Computed values

When tetrakis(dimethylamido)hafnium adsorbed on a full inhibitor layer of butyltrihydroxysilane (bound by Si(nBu)(OH)3 + H* → SiC4H11O2* + H2O; 2.8 per nm²) on amorphous SiO₂ with 4.1 OH per 100 Å² of surface (1.45 nm² cell, gas at 10 Pa) is calculated with transition-state theory on ωB97M-V//r2SCAN+rVV10 (remark: not checked against measurements; one patch of a glass that a learned potential made; the slab has a lower form; with estimated vibrations), the lg θ_eq for molecular adsorption at 250 °C, with no reactions considered is -4.1.